Compound, Space group, Case, Theory, Theoretical electronic band gap [eV], observed
SnO2 (tin dioxide), P4_2/nmc, -, PBE+U, 1.0, SnO2 (P42/mnm): band gap = 3.6 eV (n-type)
BaSrOSe, P4/mmm, on the lattice of BaSrOS, HSE06@PBE, 3.1, -
ordered Ca0.5Sr0.5TiO3, Pmm2, -1.5% biaxial strain in the (001) plane, r²SCANh, 3.4, -
Ti5RhAl10, P4mm, -, r2SCAN meta-GGA, 0.0, -